Simulation summary

| Compound | Space group | Theory | Remark | Theoretical E_g [eV] |
|---|---|---|---|---|
| MgPaPuO6 | P-31c | r²SCAN | - | 1.26 |
| LiAsO₂ | P2₁/c | HSE | - | 4.99 |
| Rb₂PmBiS₄ | P2/m | HSE | 4f levels left out | 2.72 |
| Bi₂MgO₅ | Cmcm | HSE | - | 0.00 |
| Te₂Se | R3m | GW (G0W0 from r2SCAN) | - | 0.74 |
| C₈H₂CrN₂O₅ | C2/c | r2SCAN+rVV10 | - | 3.67 |
| K2Li2CeS4 | C2/m | HSE | - | 2.21 |
| K₃Cr₂Cl₇ | I4/mmm | HSE | - | 0.00 |
| Rb₂BO₃ | P6₃/mmc | r²SCAN | - | 1.17 |
| YPdAuSn | F-43m | HSE | - | 0.00 |
| Sc4Zr2Sn3C3 | C2/c | r²SCAN | - | 0.00 |
| Ca₃NiP₄ | Immm | r²SCAN | - | 0.00 |
| YPt₂ZnGa | I4̄m2 | r²SCAN | - | 0.00 |
| PuFe2GeC | Cmcm | r²SCAN | - | 0.00 |
| CsCl-type LuCd | Pm-3m | r²SCAN | - | 0.00 |
| Sn4SbSe3 | I4/mmm | r2SCAN+rVV10 | - | 0.00 |
| Pd₃Pt₃Zn | P6₃/m | r²SCAN | - | 0.00 |
| Na₄Sc₃PaSe₈ | R3̄m | HSE | - | 0.00 |
| La₂GdSb₃ | P3̄m1 | r2SCAN+rVV10 | - | 0.00 |
| Hf3Ir2Si3 | Cmcm | r²SCAN | - | 0.00 |
| NaZr₂V₃O₁₂ | R3̄c | HSE | - | 4.42 |
| Ni3RhPt12 | P4/mmm | r²SCAN | - | 0.00 |
| BaCaAuSb | F4̄3m | r2SCAN+rVV10 | - | 0.74 |
| SrCrPu₂N₄ | Cmcm | r²SCAN | - | 0.00 |